First-principles data

HLE16 predicts that AgTl₃H₄ (space group Imm2, no. 44) has a mean high-frequency relative permittivity of 7.797 and a long-wavelength index of refraction (isotropic average) of 2.792.
r²SCAN gives BiSc₂Sb (space group P6₃/mmc, no. 194) a near-Fermi-level density of states (DOS, window half-width ≈ 0.4 eV) of 0.230 states/eV per atom and an energy per atom referenced to the P3m1-ordered phase with 25% unlike pairs of -5.763 meV/atom.
r²SCAN gives CoCuBr₂I₂ (space group P1, no. 1) a net magnetic moment μ of 0.00 Bohr magnetons per atom.
HSE06 gives VMnSe₃ (space group P2₁/m, no. 11) (ε_biax = +2.25% in the (001) plane) a near-Fermi-level density of states (DOS, window half-width ≈ 0.2 eV) of 0.121 states/eV per atom and a highest spin moment of any atom of 4.067 Bohr magnetons.